First-principles data

initially unpassivated ruthenium (10-10) surface with chlorine adsorbed to an areal density of 6.5 atoms/nm², 0.92 nm² supercell
functional: r2SCAN+rVV10
remark: from a provisional projection; r2SCAN+rVV10's magnetism here may be an artefact
initial mean ICOHP of intact Ru–Ru backbonds, surface Ru later bonded to 1 added Cl: -1.60 eV
mean ICOHP of the intact Ru–Ru back bonds after modification, for surface Ru bonded to 1 added Cl: -1.54 eV